Mg11Mn2O13 in Immm by r2SCAN+U => ρ_calc 3.90 g/cm^3, E_compound − E_competing phases 13 meV per atom
Mg2WO5 in C2/c by DFT-r2SCAN => ρ_calc 5.91 g/cm^3, atomisation energy per atom 5.87 eV per atom [experimental value: Mg2WO5 (monoclinic): density 5.6 g/cm³]
Ag3TaS4 in P-43m by r2SCAN+rVV10 => ρ_calc 4.83 g/cm^3, E_compound − E_competing phases 34 meV per atom, atomisation energy per atom 4.28 eV per atom
Ta3Ni4 in I4/mmm by DFT-r2SCAN => ρ_calc 13.49 g/cm^3, E_compound − E_competing phases 30 meV per atom, atomisation energy per atom 6.34 eV per atom, total DOS at the Fermi energy 0.47 per eV per atom
BaPt3Si in P4mm by DFT-r2SCAN => ρ_calc 12.63 g/cm^3, E_compound − E_competing phases 21 meV per atom, atomisation energy per atom 5.65 eV per atom, total DOS at the Fermi energy 0.19 per eV per atom
LiNb2O5 in Cmcm by DFT-r2SCAN => ρ_calc 4.52 g/cm^3, E_compound − E_competing phases 49 meV per atom, atomisation energy per atom 6.31 eV per atom, total DOS at the Fermi energy 0.14 per eV per atom
KCrF3 in C2/m by r2SCAN+U => ρ_calc 3.38 g/cm^3, E_compound − E_competing phases 43 meV per atom
Nb6Fe7 in R-3m by DFT-PBEsol => ρ_calc 8.99 g/cm^3, E_compound − E_competing phases -3 meV per atom, total DOS at the Fermi energy 1.21 per eV per atom
beta-WB by DFT-r2SCAN => ρ_calc 15.63 g/cm^3, E_compound − E_competing phases 15 meV per atom, atomisation energy per atom 7.44 eV per atom, total DOS at the Fermi energy 0.38 per eV per atom [experimental value: density 16 g/cm³ (β); WB (tetragonal, I41/amd): cohesive energy 7.73 eV per atom (atomization energy from thermochemical data at 298 K)]
Mn(C4H4N8)(OH)2·4H2O in P-1 by r2SCAN+rVV10 => ρ_calc 1.90 g/cm^3, atomisation energy per atom 4.25 eV per atom
ordered Mg0.8Cd0.2O in C2/m by DFT-r2SCAN => ρ_calc 4.75 g/cm^3, E_compound − E_competing phases 58 meV per atom, atomisation energy per atom 4.78 eV per atom
Lu6Ni2Sn in Immm by DFT-PBEsol => ρ_calc 10.51 g/cm^3, E_compound − E_competing phases 16 meV per atom, total DOS at the Fermi energy 0.81 per eV per atom
CuCrO2 in P63/mmc by DFT-r2SCAN => ρ_calc 5.66 g/cm^3, E_compound − E_competing phases -46 meV per atom, atomisation energy per atom 5.03 eV per atom
double perovskite Ba2CoReO6 by DFT-r2SCAN => ρ_calc 7.79 g/cm^3, atomisation energy per atom 5.68 eV per atom
BeZnPb2As4 in I-4 by DFT-r2SCAN => ρ_calc 6.54 g/cm^3, E_compound − E_competing phases 80 meV per atom, total DOS at the Fermi energy 0.02 per eV per atom
SrBi2O6 in P-31m by DFT-r2SCAN => ρ_calc 6.92 g/cm^3, E_compound − E_competing phases 21 meV per atom, atomisation energy per atom 4.09 eV per atom